Simulation summary

When orthorhombic Cu2Ir2Y3Si4 (Immm) is calculated with r²SCAN, the unscreened plasma energy of free electrons is 3.92 eV, the least unscreened plasma energy over polarisations is 3.79 eV, the lowest plasmon is 17.34 eV, the sunlight absorbed by an opaque piece is 50 %, the daylight through a 10 nm film is 35 % and the width of hyperbolic range is 0.00 eV. We ran r2SCAN+rVV10 shifted to the HSE06 gap on tetragonal SnBaNa2Te4 (I-42m) and found that its computed onset above band gap is 0.88 eV, its onset of direct absorption at 10 per μm is 2.47 eV, its direct absorption at 589 nm is 1.5 per μm and its efficiency of an ideal solar cell 0.5 μm thick by direct absorption is 13.2 %. When Bi4SnTe7 (P-3m1) is calculated with r2SCAN+rVV10, the gap slope with pressure is -118 meV/GPa, the computed gap slope with log volume is 3.45 eV, the computed least direct gap slope with log volume is 3.45 eV and the hydrostatic bulk modulus is 29.3 GPa. We ran r²SCAN on tetragonal SnSc5Ge2 (I4/mcm) and found that its nearest neighbours (Sc–Ge) is 2.73 Å and its nearest neighbours (Sc–Sn) is 3.09 Å. We ran r²SCAN on tetragonal Pt4Ti2ZrSb4 (I-42m) and found that its field gradient Vzz (Zr) is -2.89 ×10²¹ V/m², its field gradient's asymmetry (Zr) is 0.00, its quadrupole coupling size (Zr) is 12.3 MHz, its highest NQR line (Zr) is 3.69 MHz, its field gradient Vzz (Ti) is 0.80 ×10²¹ V/m² and its field gradient's asymmetry (Ti) is 0.00. When triclinic MnTl2NaBr6 (P-1) is calculated with r2SCAN+U+rVV10, the formation energy is -1.08 eV per atom. We ran r2SCAN+rVV10 on BaLaNiTe3 (Cmcm) and found that its Neel temperature is 12 K, its mean field temperature is 31 K, its Curie Weiss temperature is -10 K, its magnon bandwidth is 21 meV and its fastest magnon speed is 7.3 km/s. When monoclinic Fe3Br8 (C2/m) is calculated with HSE06, the computed least direct gap is 2.74 eV. When Rb3LaCe2S6 (C2/m) is calculated with r2SCAN+rVV10, the electrons per atom (filled shells, Ce 4f) is 1.2, the band centre from the valence band top (filled shells, Ce 4f) is -0.32 eV, the electrons per atom (filled shells, S 3p) is 4.9 and the band centre from the valence band top (filled shells, S 3p) is -3.00 eV. When monoclinic WCr3Li2O8 (Cc) is calculated with r2SCAN+U, the electron mass (at 20° from the normal to the bc plane) is 7.1 m_e, the electron mass (at 11° from [10−1]) is 11 m_e and the electron mass (along b) is 18 m_e. We ran r²SCAN on rhombohedral Zn8CuZr3 (R3m) and found that its mean Bader basin volume (Zr) is 16.2 Å³, its mean Bader basin volume (Cu) is 16.4 Å³ and its mean Bader basin volume (Zn) is 15.6 Å³. When monoclinic Hg2NaF8 (C2/m) is calculated with r2SCAN+rVV10, the electrons per atom (filled shells, Hg 5d) is 9.3, the band centre from the Fermi level (filled shells, Hg 5d) is -6.40 eV, the electrons per atom (filled shells, F 2p) is 5.6 and the band centre from the Fermi level (filled shells, F 2p) is -2.96 eV. We ran r2SCAN+rVV10 on triclinic C8H8O2 (P-1) and found that its elastic constant (C45) is -10.1 GPa, its elastic constant (C46) is 5.8 GPa and its elastic constant (C56) is -2.5 GPa. When orthorhombic AuPd3 (Imm2) is calculated with r²SCAN, the net magnetic moment is 0.22 μB per atom. We ran r²SCAN on orthorhombic Ga2Ca2O5 (Ima2) and found that its bulk modulus is 145 GPa. We ran r2SCAN+U on CrF3 (Pm-3m) and found that its nearest neighbours (Cr–F) is 1.91 Å. We ran r²SCAN on tetragonal lanthanum oxytelluride (I4/mmm) and found that its electrons per atom (filled shells, La 5d) is 1.3, its band centre from the valence band top (filled shells, La 5d) is -3.30 eV, its electrons per atom (filled shells, La 4f) is 0.2, its band centre from the valence band top (filled shells, La 4f) is -2.56 eV, its electrons per atom (filled shells, O 2p) is 4.7 and its band centre from the valence band top (filled shells, O 2p) is -3.31 eV. When rhombohedral U3PtTl2O12 (R-3m) is calculated with r²SCAN, the volume is 18.0 Å³ per atom. When monoclinic CaSbS2Br (C2/m) is calculated with r2SCAN+rVV10, the electron mass within layers is 0.32 m_e, the electron density of states mass is 1.4 m_e, the effective density of conduction states at 300 K is 4.2e+19 per cm³, the distance to the next conduction band is 0.83 eV, the hole mass is 2.3 m_e and the hole mass within layers is 2.5 m_e. When orthorhombic SnCa (Cmcm) is calculated with r²SCAN, the resistivity times mean free path along worst axis is 45.8 ×10⁻¹⁶ Ω m². When La3YAu4 (P4/mmm) is calculated with r²SCAN, the interband ε2 (3 eV) is 4.2 and the interband ε2 (5 eV) is 9.2. When monoclinic In2Ag3Y4 (C2/m) is calculated with r²SCAN, the permittivity at 633 nm (ε1) is -1.8 and the permittivity at 633 nm (ε2) is 18. We ran r2SCAN+rVV10 shifted to the HSE06 gap on rhombohedral In3MgK3Cl8 (R-3m) and found that its refractive index at 589 nm (across c) is 1.83 and its refractive index at 589 nm (along c) is 1.86. When rhombohedral HfMn2CaO6 (R3) is calculated with r2SCAN+U, the bulk over shear modulus is 2.18, the longitudinal sound speed is 6.25 km/s, the transverse sound speed is 3.33 km/s, the mean sound speed is 3.72 km/s, the Debye temperature is 490 K and the minimum lattice thermal conductivity is 1.4 W/(m K). We ran r2SCAN+rVV10 on tetragonal La4CSb2 (I4/mmm) and found that its band centre from the Fermi level (filled shells, Sb 5s) is -9.41 eV, its electrons per atom (filled shells, Sb 5p) is 3.8 and its band centre from the Fermi level (filled shells, Sb 5p) is -2.65 eV. We ran r²SCAN on Ti13Sn3 (Pm) and found that its formation energy is -0.23 eV per atom. We ran r²SCAN on sigma-phase AlNb2 and found that its mean Bader basin volume (Nb) is 17.9 Å³ and its mean Bader basin volume (Al) is 15.5 Å³. We ran r2SCAN+U+rVV10 on triclinic C6H12K2MnN8O16 (P-1) and found that its quadrupole coupling size (Mn) is 37.9 MHz and its highest NQR line (Mn) is 11.2 MHz. When CrPtB (Cmcm) is calculated with r²SCAN, the unscreened plasma energy of free electrons is 3.08 eV, the least unscreened plasma energy over polarisations is 1.64 eV, the lowest plasmon is 17.24 eV, the plasmonic quality −ε1/ε2 at 633 nm is 0.27, the sunlight absorbed by an opaque piece is 35 % and the daylight through a 10 nm film is 20 %. We ran r2SCAN+rVV10 on the Mössbauer signal from 121Sb nuclei in monoclinic Al2Na2Sb3 (P21/c) and found that its mean isomer shift against InSb is 0.47 mm/s. We ran r2SCAN+rVV10 on triclinic C12H16Br2CuN4O2 (P-1) and found that its bulk over shear modulus is 2.20, its longitudinal sound speed is 3.17 km/s, its transverse sound speed is 1.69 km/s, its mean sound speed is 1.88 km/s, its Debye temperature is 260 K and its minimum lattice thermal conductivity is 0.78 W/(m K). We ran r²SCAN on orthorhombic SnAlLa4O (Cmcm) and found that its mean Bader basin volume (La) is 26.5 Å³, its mean Bader basin volume (Al) is 40.7 Å³, its mean Bader basin volume (Sn) is 46.3 Å³ and its mean Bader basin volume (O) is 13.5 Å³.